Computed values

We ran LAK + Landauer transport on H impurity at the bcc W Σ5 (210)[001] symmetric tilt GB (interstitial site, solute coverage 1.11 atoms/nm²) (remark: the same calculation in r2SCAN missed its lab check on pure metals' clean boundaries; may not be converged) and found that its specific resistance added to the clean boundary's is 0 fΩ m², its specific resistance is 1.59 fΩ m², its mean electron reflection probability is 54.2 % and its Landauer conductance per area is 0.3416 ×10¹⁵ S/m².